Within r2SCAN+rVV10, the band of the O-H stretch of weakly hydrogen-bonded OH bonded to Si (the higher in wavenumber of 2 such; 2 modes per cell) at the reacting site before the step O-H* + Ir(EtCp)(cod) → O-Ir(cod)* + EtCpH (cod = 1,5-cyclooctadiene) on hydroxylated (101) face of α-cristobalite SiO$_{2}$ with 4.9 OH nm⁻² present as single silanols (1.6 nm² per periodic cell) is found to have an average length of the stretching bonds of 0.964 Å, a bond-parallel Cartesian force constant k$_{∥}$ between the two bonded atoms of 48.9 eV/Å² and a H···O hydrogen-bond length of 2.55 Å.
$\mathrm{F_{i}}$-$\mathrm{Zn_{In}}$ in c-In$_{2}$O$_{3}$ (charge -1, spin 1/2, on the In site with 6 O at a mean 2.18 Å, about C1 symmetry, nucleus: In with 1 F at 2.15 Å and 6 O at 2.15 to 2.28 Å, 2.2 Å from the atom with the most spin) was studied in HSE06 hybrid DFT (remark: the isotropic part lacks core polarization), where its isotropic part of the ¹¹⁵In hyperfine interaction equals -71.5 MHz and its ¹¹⁵In dipolar hyperfine coupling T (A∥ = A$_{iso}$ + 2T) equals -1.19 MHz.
Within transition-state theory with Eckart tunneling on PW6B95-D3(BJ)//ωB97X-D3(BJ), the gas-phase ligand exchange NiCp(NO) + AlCl3 → NiCl(NO) + AlCpCl2 (remark: not checked against measurements; in ωB97M-V at 300 °C it's limited by the products' separation, so only an upper bound; spin-contaminated; one step's saddle wasn't found in DFT; overstated, as the saddle lies below the reactants) is found to have a log₁₀ of the rate coefficient in cm³ molecule⁻¹ s⁻¹ at 100 °C in the high-pressure limit of -20.1, a log₁₀ of the rate coefficient in cm³ molecule⁻¹ s⁻¹ at 200 °C in the high-pressure limit of -17.6, a log₁₀ of the rate coefficient in cm³ molecule⁻¹ s⁻¹ at 300 °C in the high-pressure limit of -15.9 and a log₁₀ of the rate coefficient in cm³ molecule⁻¹ s⁻¹ at 400 °C in the high-pressure limit of -14.7.
$\mathrm{O_{N}}$-$\mathrm{Li_{Al}}$ in AlN (charge +1, spin 1, about Cs symmetry, nucleus: Al with 4 N at 1.87 to 1.89 Å, 1.89 Å from the atom with the most spin, mean of 2 alike, the higher in isotropic coupling's size of 2 such) was studied in HSE06 hybrid DFT, where its ²⁷Al quadrupolar coupling constant equals 3.78 MHz, its quadrupolar asymmetry parameter η$_{Q}$ equals 0.36, its ∫(ρ↑ − ρ↓) dV over the atom's Voronoi cell equals -0.003 electrons, its l = 0 projected spin population in the atom's PAW sphere equals -0.003 electrons, its PAW-sphere p spin population of the atom equals -0.005 electrons and its N$_{d}$↑ − N$_{d}$↓ in the atom's PAW sphere equals 0.004 electrons.
the Ge-Ge bond of the germanium cluster model Ge(GeH$_{3}$)$_{2}$(OH)-GeH$_{3}$ undergoing oxidation by peroxyacetic acid plus HF in aqueous solution (3 more explicit waters, c(etchant) = 1 mol/L, etchant preassembled, oxidation in multiple steps) was studied in ωB97M-V/SMD//B3LYP-D4 (remark: this method missed its lab check), where its electronic energy of the reactant complex relative to the isolated reactants equals -48.5 kJ mol⁻¹, its electronic energy of the adduct intermediate relative to the separated reactants equals -41.6 kJ mol⁻¹ and its ΔE$_{elec}$ of the product complex vs. separated reactants equals -424.9 kJ mol⁻¹.
P21/c Hf$_{0.5}$Zr$_{0.5}$O$_{2}$ co-doped with 12.5% La and 6.25% Ti on the cation sublattice, charge-compensated by vacancies on 3.12% of O sites (no applied stress, one SQS realization with cell contents Hf$_{13}$Zr$_{13}$La$_{4}$Ti$_{2}$O$_{62}$) was studied in GGA-PBEsol, where its mean static dielectric constant at fixed strain equals 23.0, its smallest principal component of the clamped static dielectric tensor equals 18.7, its intermediate principal component of the static permittivity tensor (clamped) equals 24.1 and its largest principal static relative permittivity ε^S equals 26.1.
Within PBEsol on HSE06 geometries, Si on La's site next to a vacancy of O in hexagonal La2O3 (P-3m1) (charge +2, spin 1/2, on the O site with 6 La at a mean 2.73 Å, about Cs symmetry) is found to have a combined contribution of all lanthanum atoms to the net spin magnetisation of 0.72 electrons, a combined contribution of all oxygen atoms to the net spin magnetisation of 0.28 electrons and a combined contribution of all silicon atoms to the net spin magnetisation of 0.00 electrons.
Within ωB97M-V/SMD//B3LYP-D4, the aqueous cleavage of the Si-O bond of SiF3-OSiF3 (a cluster model of SiO2) by H3PO4 (3 further explicit waters, etchant at 1 mol/L, associative path) (remark: this method missed its lab check) is found to have a ΔE‡_elec(gas) contribution to ΔG‡ (25 °C) of 43.3 kJ mol⁻¹, a ΔΔG‡_solv (continuum model, 25 °C) of 2.1 kJ mol⁻¹, a ΔZPE‡ at 25 °C of -4.4 kJ mol⁻¹, a thermal enthalpy contribution to the Gibbs free energy of activation at 25 °C of -0.8 kJ mol⁻¹ and a ΔG‡ − ΔH‡ at 25 °C (entropic term, −TΔS‡) of -0.6 kJ mol⁻¹.
Within r2SCAN meta-GGA, bulk SiGe (F-43m) in which 1.56% of the germanium sites are occupied by zinc (impurity density 3.7×10²⁰ cm⁻³) (periodically doped ordered alloy, neutral impurities, r2SCAN cell parameters from before doping, excluding SOC) (remark: the same calculation in HSE06 missed its lab check) is found to have an optical effective mass m*$_{opt}$ (undoped host, rigid bands, same hole concentration) of 0.317 m_e and an unscreened plasma energy E$_{p}$ for an equal density of holes in the frozen band structure of the undoped crystal of 1.78 eV.
the reaction Al(CH3)3* → Al(CH3)2* + CH3* on Al/Ni-terminated NiAl(110) precovered with 2.4 dmap per nm² (1.64 nm² cell, dmap: 1-dimethylamino-2-propoxide) was studied in optB88-vdW//rev-vdW-DF2 (remark: the same calculation in rev-vdW-DF2 missed its lab check on clean surfaces' barriers; the layer has a lower arrangement that the search missed; the saddle has no imaginary mode on a rigid slab; it binds differently on the clean surface; the clean surface's cell may differ in width), where its transition-state destabilization relative to the clean surface, both energies referenced to the gas (positive = less stable) equals 0.46 eV.
cadmium-doped wurtzite ZnO (8.33% of cation sites) ((0001) epitaxial film, biaxial strain of +1%, alloy modelled by one Zn$_{44}$Cd$_{4}$O$_{48}$ SQS, spatially uniform P reversal passing through hexagonal BN-like layers) was studied in GGA-PBEsol (remark: the same calculation in r2SCAN+rVV10 missed its lab check; real films switch at far lower fields), where its forward-switching intrinsic E$_{c}$, from the steepest gradient of the energy–polarization path equals 22.9 MV/cm and its intrinsic coercive field from the maximum slope of the switching path, backward equals 22.9 MV/cm.
$\mathrm{W_{Hf}}$-$\mathrm{C_{O}}$ in ZrHfO$_{4}$ (Pc) (polar orthorhombic phase, Hf and Zr in alternate (001) planes, charge +1, spin 1/2, on the O site with 2 Hf and 1 Zr at a mean 2.11 Å, about C1 symmetry, nucleus: O with 1 W at 2.07 Å, 1 Hf at 2.08 Å and 1 Zr at 2.22 Å, 2.6 Å from the atom with the most spin) was studied in r2SCAN on HSE06 geometries (remark: this charge is never the stable one), where its ¹⁷O NQCC equals -2.82 MHz and its ∫(ρ↑ − ρ↓) dV over the atom's Voronoi cell equals 0.073 electrons.